Simulation summary

Task: estimate the LAK result for CaMnO3(100) surface (space group No. 62) (7.9 Å slab) (remark: not the ground state; doubtful: it includes the strain energy of another functional's geometry).
Answer: surface energy γ 1.35 J/m^2

Task: estimate the r²SCAN+D3(BJ) result for layered hexagonal AlN(11-20) surface (6.6 Å slab).
Answer: surface energy γ 2.51 J/m^2

Q: What does MACE-MPA-0 (machine-learned potential) give for Y2ScInN4(100) surface (space group No. 119) (12.0 Å slab)?
A: The surface energy γ is 0.93 J/m^2.

Task: estimate the PBEsol result for WGe2(100) surface (space group No. 139) (6.7 Å slab) (remark: doubtful: it includes the strain energy of another functional's geometry).
Answer: surface energy γ 2.30 J/m^2

Task: estimate the PET-MAD-S 1.6+D3(BJ) (machine-learned potential) result for Sr2CaF6(11-20) surface (space group No. 164) (5.9 Å slab).
Answer: surface energy γ 0.79 J/m^2

Q: What does rigid-ion Morse (force field) give for CaZn3O4(010) surface (space group No. 38) (3.9 Å slab) (remark: doubtful: the cells may differ in a second way, such as a distortion that only some of them made, so their differences needn't come from the stated change)?
A: The surface energy γ is 2.67 J/m^2.

Task: estimate the PBE result for AgSn2(111) surface (space group No. 225) (7.9 Å slab).
Answer: surface energy γ 0.37 J/m^2

Task: estimate the MACE-MPA-0 (machine-learned potential) result for KHg2(110) surface (space group No. 74) (6.7 Å slab).
Answer: surface energy γ 0.22 J/m^2

Q: What does LDA give for GaAl2As3(11-20) surface (space group No. 156) (8.0 Å slab) (remark: doubtful: it includes the strain energy of another functional's geometry)?
A: The surface energy γ is 0.89 J/m^2.

Q: What does PET-OMat-S (machine-learned potential) give for CoN(110) surface (space group No. 216) (7.5 Å slab)?
A: The surface energy γ is 1.08 J/m^2.

Task: estimate the r2SCAN result for MgZn2Te3(11-20) surface (space group No. 156) (4.4 Å slab).
Answer: surface energy γ 0.27 J/m^2

Task: estimate the PET-MAD-S 1.6 (machine-learned potential) result for rock-salt HfN(110) surface (space group No. 225) (4.8 Å slab).
Answer: surface energy γ 2.96 J/m^2

Q: What does PBEsol give for Ni2PAs(11-20) surface (space group No. 187) (5.2 Å slab)?
A: The surface energy γ is 1.31 J/m^2.

Q: What does PBE give for the (0001) surface of alpha-Zr (space group P63/mmc) (7.7 Å film)?
A: The surface energy γ is 1.61 J/m^2.
In the lab, Zr (α (hcp), P63/mmc) shows a mean surface energy of 1.9 J/m².

Q: What does PBE give for TiN(001) surface (10.6 Å slab)?
A: The surface energy γ is 1.22 J/m^2.

Task: estimate the LDA result for the (010) surface of WMoSi4 (space group Cmmm) (15.6 Å film) (remark: doubtful: it includes the strain energy of another functional's geometry).
Answer: surface energy γ 2.76 J/m^2

Task: estimate the PBE result for TaNbO5(010) surface (space group No. 11) (3.8 Å slab) (remark: doubtful: it includes the strain energy of another functional's geometry).
Answer: surface energy γ 0.49 J/m^2

Q: What does PBE+D3 give for the (11-20) surface of CaGa2P2 (space group P63/mmc) (5.8 Å film) (remark: doubtful: it includes the strain energy of another functional's geometry)?
A: The surface energy γ is 1.12 J/m^2.

Q: What does MACE-MPA-0 (machine-learned potential) give for HfNbC2(11-20) surface (space group No. 166) (6.4 Å slab)?
A: The surface energy γ is 2.84 J/m^2.

Q: What does r2SCAN give for FePd2Ni4(100) surface (space group No. 12) (8.5 Å slab) (remark: doubtful: it includes the strain energy of another functional's geometry)?
A: The surface energy γ is 1.92 J/m^2.

Task: estimate the MACE-MPA-0 (machine-learned potential) result for the (10-10) surface of wurtzite MgS (space group P63mc) (3.5 Å film).
Answer: surface energy γ 0.43 J/m^2

Task: estimate the revPBE+D3(BJ) result for rutile SnO2(001) surface (6.5 Å slab).
Answer: surface energy γ 1.99 J/m^2

Task: estimate the PET-OMat-S (machine-learned potential) result for bcc Fe(111) surface (space group No. 229) (9.0 Å slab).
Answer: surface energy γ 2.77 J/m^2
Experimentally, Fe (δ, Im-3m) has a mean surface energy of 2.08 J/m² (polycrystal).

Task: estimate the EAM (force field) result for PtCu2(11-20) surface (space group No. 164) (4.0 Å slab).
Answer: surface energy γ 2.38 J/m^2